Computed values

[r²SCAN+rVV10] CrSnO2F (P4mm): maximum local magnetic moment = 2.34 Bohr magnetons, spontaneous magnetization = 0.00 T, magnetic energy difference ΔE = E_other − EFM (lowest-energy other order) = -20 meV per magnetic atom
[r²SCAN, Reuss's bound at 300 K] ScTi2B6 (P6/mmm): BR (300 K, r2SCAN) = 225 GPa
[r²SCAN] TaNbB2O8 (I-4m2): static k value = 15.5
[r²SCAN] NaCa2N (Cmcm): ρ_calc = 1.80 g/cm^3, energy relative to the most stable decomposition products = 55 meV/atom, cohesive energy Ec = 3.13 eV per atom, electronic DOS g(EF) = 0.34 per eV per atom
[r²SCAN] Ca3In (Pm-3m): net magnetic moment μ = 0.20 μB/atom
[r²SCAN+rVV10] GeNb2Te4 (P2_1/c): volume per atom = 26.6 Å^3/atom
[r²SCAN+rVV10] CaPd2I6 (C2/m): minimum optical phonon frequency at q = 0 = 38 1/cm, maximum phonon frequency ω_max at Γ (with NAC) = 209 1/cm
[HSE06] PbTi2O5 (Pmmn): theoretical Eg = 3.76 eV